First-principles data

the free ion's multiplets predicts that Li₇Pr₂C (#10) has an effective paramagnetic moment μ_eff of the isolated f-electron ion at room temperature of 3.6 Bohr magnetons.
r2SCAN meta-GGA predicts that BaPbZr₂O₆ (#123) has a magnetic moment of 0.0 μ_B/atom.
r2SCAN meta-GGA predicts that KMnBr₄ (#88) has a magnetic moment of 0.0 μ_B/atom.
r2SCAN meta-GGA predicts that La₃Pd₃Bi₄ (#220) has an average volume per atom of 27 A^3/atom.
r2SCAN meta-GGA gives ReCoOsIr₅ (#129) a modulus of elasticity in shear of 210 GPa and a Young's modulus (Y) of 525 GPa.
r2SCAN meta-GGA predicts that inverse perovskite La₃SnN has a modulus of elasticity in shear of 44 GPa and a Young's modulus (Y) of 111 GPa.
r2SCAN+U gives Tl₄Ti₃F₁₃ (#119) an average volume per atom of 17 A^3/atom.
r2SCAN meta-GGA gives La₁₀Pb₃I₄ (#157) a formation energy per atom of -0.9 eV per atom.
DFT (PBE) predicts that Ti₂Al₃C₄ (#194) has a formation energy per atom of -0.4 eV per atom.
r2SCAN meta-GGA predicts that γ-sodium aluminate has a magnetic moment of 0.0 μ_B/atom.
r2SCAN meta-GGA predicts that RbFeBrCl₂ (#72) has an energy change from FM to the most stable non-FM ordering of -89 meV per magnetic atom.
r2SCAN meta-GGA predicts that Li4CuZnO4 (Pmm2) has a ρ_calc of 3.86 g/cc, an energy relative to competing phases of 56 meV atom⁻¹ and a cohesion energy of 3.96 eV per atom.